DFT results

compound, case, theory, d_NN(H–As) at q = +1 [angstrom], d_NN(H–Al) at q = -1 [angstrom]
luzonite AlAs₄Ga₃, "Hᵢ center, ordered phase of the alloy", DFT (r2SCAN), 1.54, 1.66